First-principles data

At the PBE+D3(BJ) level, TaWSe2Te2 [P3m1] (-1.5% biaxial strain in the (0001) plane) shows a calculated bandgap energy of 0.00 eV.